Calculated properties

The reaction O-W(NtBu)2(NMe2)* + H → O-W(NtBu)2* + HNMe2 (ligand's removal by a hydrogen atom; following O-H* + W(NtBu)2(NMe2)2 → O-W(NtBu)2(NMe2)* + HNMe2; the grafted W is bonded to one O of the surface) on α-cristobalite SiO$_{2}$(101) surface with 4.9 single silanol groups/nm² (simulation box cross-sectional area: 1.63 nm2) was studied in r2SCAN+rVV10, where its ε$_{HOMO}$ of the starting slab relative to the vacuum level equals -5.59 eV, its energy of the slab's lowest unoccupied state relative to the vacuum level before reaction equals -1.38 eV and its change in the supercell dipole moment along the outward surface normal from the pre-reaction surface to the TS equals 0.12 e Å.
Within r2SCAN+rVV10, a neutral As atom on N's site in pristine (11$\bar{2}$0) facet of AlN (simulation box cross-sectional area: 1.07 nm2) (remark: its k-points omit Γ, so the gap may be too wide) is found to have a highest occupied level of the slab (with As in the fifth atomic layer, relative to vacuum) of -5.44 eV and a lowest unoccupied level of the slab (with As in the fifth atomic layer, relative to vacuum) of -2.09 eV.
Within r2SCAN+rVV10, the etch step *Ga + *NH + HF(g) + NH3(g) → *Ga-F + *NH-H + NH3(g) (HF splitting its H-F bond over Ga and NH, with NH3 as the proton's relay) on (10$\bar{1}$0)-oriented GaN with one Ga–NH$_{2}$ bond per surface Ga and one N–H bond per surface N (simulation box with 0.99 nm² in-plane area) is found to have a position of the slab's highest filled level prior to reaction, with the vacuum level set to zero of -5.09 eV and a slab LUMO energy vs. vacuum before the reaction step of -2.53 eV.
Within r2SCAN+rVV10, the etch step (*Ge)SiH2Cl + HF(g) → *GeH + SiH2ClF(g) (HF breaking the last Si-Ge back bond) on Ge(111), with one H on each top Ge atom (1.25 nm² cell) (remark: its k-points omit Γ, so the gap may be too wide) is found to have a position of the slab's highest filled level prior to reaction, with the vacuum level set to zero of -4.82 eV, a slab LUMO energy vs. vacuum before the reaction step of -3.33 eV and a top of the slab's occupied states relative to vacuum at the end of the step, with any evolved gas removed of -4.69 eV.
The reaction O-H* + ZnEt2 → O-ZnEt* + C2H6 (first ligand exchange) on hydroxylated α-Al$_{2}$O$_{3}$(0001), with 5.1 terminal OH and 5.1 bridging OH per nm² (simulation box cross-sectional area: 1.37 nm2) was studied in r2SCAN+rVV10, where its ε$_{HOMO}$ of the starting slab relative to the vacuum level equals -7.48 eV, its energy of the slab's lowest unoccupied state relative to the vacuum level before reaction equals -1.76 eV and its change in the supercell dipole moment along the outward surface normal from the pre-reaction surface to the TS equals 0.37 e Å.
Within r2SCAN+rVV10, the reaction Bi(CH3)3(g) → Bi(CH3)2* + CH3* (dissociative adsorption; Bi(CH3)2 goes to the In atom and CH3 to the P atom) at the two atoms of one dimer (bare In and bare P) on clean mixed-dimer InP(001)-2×4 (simulation box cross-sectional area: 2.77 nm2) (remark: its k-points omit Γ, so the gap may be too wide) is found to have an ε$_{HOMO}$ of the starting slab relative to the vacuum level of -4.67 eV and an energy of the slab's lowest unoccupied state relative to the vacuum level before reaction of -3.30 eV.
The reaction N-GaMe2* + NH3 + NH3 → N-GaMe(NH2)* + CH4 + NH3 (co-reactant's ligand exchange; following N-H* + GaMe3 → N-GaMe2* + CH4; the grafted Ga is bonded to one N and one NH2 of the surface) on (0001) surface of β-Si$_{3}$N$_{4}$ covered with NH$_{2}$ (6.0 nm⁻²) and NH (6.0 nm⁻²) (simulation box cross-sectional area: 1.50 nm2) was studied in r2SCAN+rVV10, where its ε$_{HOMO}$ of the starting slab relative to the vacuum level equals -4.62 eV, its energy of the slab's lowest unoccupied state relative to the vacuum level before reaction equals -0.79 eV and its change in the supercell dipole moment along the outward surface normal from the pre-reaction surface to the TS equals 0.50 e Å.
Within r2SCAN+rVV10, the reaction O-HfCl3* + O → O-HfOCl2* + Cl (ligand's substitution by a radical; following O-H* + HfCl4 → O-HfCl3* + HCl; the grafted Hf is bonded to two O and one OH of the surface) on hydroxylated monoclinic HfO2(-111), with 2.3 terminal OH and 2.3 bridging OH per nm² (1.31 nm² cell) is found to have an ε$_{HOMO}$ of the starting slab relative to the vacuum level of -7.71 eV, an energy of the slab's lowest unoccupied state relative to the vacuum level before reaction of -3.23 eV, a highest occupied orbital energy E$_{HOMO}$ of the reacted slab (vacuum level at zero, any gaseous product desorbed) of -7.68 eV and a slab LUMO energy relative to vacuum after the reaction step (any gaseous product removed) of -6.43 eV.
The etch step Br2(g) → Br (on 1 O) + Br (on 1 Sn) (Br2 breaking its Br-Br bond) on clean rutile SnO$_{2}$(110) surface (simulation box with 1.29 nm² in-plane area) was studied in r2SCAN+rVV10 (remark: sensitive to the slab's thickness), where its position of the slab's highest filled level prior to reaction, with the vacuum level set to zero equals -7.83 eV, its slab LUMO energy vs. vacuum before the reaction step equals -6.43 eV and its outward supercell dipole with surface-bound products minus that of the starting surface equals 0.08 e Å.
A neutral C atom on Si's site in clean Si(001)-2×1, calculated in a cell of four dimers (simulation box cross-sectional area: 1.18 nm2) was studied in r2SCAN+rVV10 (remark: its k-points omit Γ, so the gap may be too wide), where its slab HOMO w.r.t. the vacuum level, C in the second atomic plane equals -5.11 eV and its LUMO level of the slab with C one layer below the top atomic layer (vacuum level = 0) equals -4.72 eV.
Within r2SCAN+rVV10, the reaction O-H* + ZnMe2 → O-ZnMe* + CH4 (first ligand exchange) on amorphous InGaZnO4 with 6.9 OH per nm² (1.16 nm² cell) (remark: one patch of a glass that a learned potential made) is found to have a highest occupied orbital energy E$_{HOMO}$ of the reacted slab (vacuum level at zero, any gaseous product desorbed) of -5.79 eV, a slab LUMO energy relative to vacuum after the reaction step (any gaseous product removed) of -3.97 eV and a post-step minus pre-step surface dipole moment per cell (outward positive, any released gas excluded) of 0.01 e Å.
The etch step *InCl2 + HCl(g) → *InCl2-Cl + H (on 1 O) (HCl splitting its H-Cl bond; once the site has reacted with 2 HCl) on bare bixbyite In2O3(111) (1.78 nm² cell) was studied in r2SCAN+rVV10 (remark: the reference surface relaxed to a lower form), where its position of the slab's highest filled level prior to reaction, with the vacuum level set to zero equals -6.68 eV, its slab LUMO energy vs. vacuum before the reaction step equals -5.35 eV and its Δμ$_{z}$ per cell (TS − initial surface, z pointing out of the surface) equals -0.41 e Å.